| Crystal | Symmetry | Case | Method | Result |
|---|---|---|---|---|
| orthorhombic RbTbCdTe₃ | Cmcm | - | r²SCAN+rVV10 | strongest Raman line above 50 cm⁻¹ 127 cm⁻¹; scattering efficiency of the strongest Raman line above 50 cm⁻¹ 783.9 10⁻⁹ per cm and steradian; scattering efficiency of all the Raman lines above 50 cm⁻¹, longitudinal ones aside 2263.1 10⁻⁹ per cm and steradian; share of the strongest Raman line in the spectrum's area 35 %; highest vibration at Γ, without the longitudinal shift 168 cm⁻¹ |
| (111)-oriented L12 yttrium trialuminide surface | - | - | r2SCAN | work function 4.11 eV |
| monoclinic KCu₃Te₃ | P2₁/m | - | HSE06 | calculated band gap 0.00 eV |
| cubic HfTa₃C₄ | Pm-3m | - | r²SCAN, from the optical spectrum | plasma energy of the free electrons 7.43 eV |
| monoclinic SrMg₅O₆ | C2/m | - | HSE06 | calculated least direct gap 5.65 eV |
| orthorhombic BaNi₂F₆ | Pnma | temperature: 300, grain: 50 | Boltzmann equation in the hybrid HSE06 | mean width of the phonons, as a share of their frequency, at 300 K by the Boltzmann equation in HSE06 3.44 %; share of the lattice thermal conductivity that is tunnelling between modes at 300 K by the Boltzmann equation in HSE06 20.75 % |
| orthorhombic Sr₃In₃Ga₂ | Cmcm | - | G0W0 from r²SCAN | narrowing of the bands at the Fermi level by G0W0 from r2SCAN 0.00 %; occupied bandwidth by G0W0 from r2SCAN 8.79 eV; quasiparticle weight Z at the Fermi level by G0W0 from r2SCAN 0.707 |
| monoclinic AgClF | P2₁/c | - | HSE06 | largest atomic moment 0.49 μB; magnetisation 0.00 T |